Calculated properties

Formula; Case; Theory; Remark; Shortest Mg–O bond [Å]; max. Mg-O bond distance [Å]; r(Mg_surf–O_ads) [Å]
bare MgO(100); "surface Mg atom (bonded to 5 O, and to O of the adsorbate; 0.1 Å above the adsorbate-free surface's top heavy atom; one of 2 alike) beside intact adsorbed acetylacetone (enol), coverage 0.71 per nm²"; r2SCAN+rVV10; at best metastable, as a reacted form is lower; 2.10; 2.17; 2.24